DFT results

When a (100) thin film of Pt7Rh3 (~14 Å thick ({110} of the parent cubic lattice), outermost Pt replaced by Au) is calculated with SG4, the density of states within about 0.2 eV of the Fermi level is 1.759 states/eV per atom. When the neutral Zn vacancy (V_{Zn}) (12-fold site) in LaPt4Zn6 in #187 (calculated in a cell of 33 atoms) is calculated with r2SCAN+SOC, the density of states within about 0.4 eV of the Fermi level is 0.355 states/eV per atom.